DFT results

According to BEEF-vdW, LaY5AsP5 (P1, No. 1) (remark: doubtful: it includes the strain energy of another functional's geometry) has an energy of mixing from LaY5As6 and LaY5P6 in the C2/m structure of 2.784 meV/atom.